{"compound": "Rb4AuOBr", "space_group": "I4mm", "method": "r²SCAN+rVV10", "conduction-band effective mass [mₑ]": 0.73}
{"compound": "Tl3TbTm2Se6", "space_group": "C2/m", "method": "r²SCAN+rVV10", "conduction-band effective mass [mₑ]": 0.80}
{"compound": "cinnabar-type mercury oxide", "method": "r²SCAN+rVV10", "conduction-band effective mass [mₑ]": 1.20}
{"compound": "In2SiClF5", "space_group": "I4mm", "method": "DFT (r2SCAN)", "conduction-band effective mass [mₑ]": 0.71}
{"compound": "Li2NiMnTi2O8", "space_group": "C2/m", "method": "r²SCAN+U", "conduction-band effective mass [mₑ]": 2.00}
{"compound": "C8H11N9O5", "space_group": "P21/m", "method": "r²SCAN+rVV10", "conduction-band effective mass [mₑ]": 3.20}
{"compound": "Sc2S3 (scandium sesquisulfide)", "space_group": "R-3m", "method": "r²SCAN+rVV10", "conduction-band effective mass [mₑ]": 0.86}
{"compound": "Na5MnO4", "space_group": "Pmn21", "method": "r²SCAN+U", "conduction-band effective mass [mₑ]": 9.90}
{"compound": "Cs3Ag(SeO4)2", "space_group": "P-3m1", "method": "DFT (r2SCAN)", "conduction-band effective mass [mₑ]": 0.52}
{"compound": "ZrVO4", "space_group": "P2/c", "method": "r²SCAN+U", "conduction-band effective mass [mₑ]": 7.90}
{"compound": "AgCu(BF4)2", "space_group": "P-3m1", "method": "DFT (r2SCAN)", "conduction-band effective mass [mₑ]": 0.69}
{"compound": "C12H18CdN10O10P2", "space_group": "P-1", "method": "r²SCAN+rVV10", "conduction-band effective mass [mₑ]": 10.00}
{"compound": "C18H20Cl6N2O2Pt", "space_group": "P-1", "method": "r²SCAN+rVV10", "conduction-band effective mass [mₑ]": 1.70}
{"compound": "AgCrTe2", "space_group": "R3m", "method": "hybrid DFT (HSE06)", "conduction-band effective mass [mₑ]": 0.91}
{"compound": "Cs2CoPt2Se4", "space_group": "Fmmm", "method": "r²SCAN+rVV10", "conduction-band effective mass [mₑ]": 2.60}
{"compound": "KCuIF", "space_group": "P3m1", "method": "r²SCAN+rVV10", "conduction-band effective mass [mₑ]": 0.27}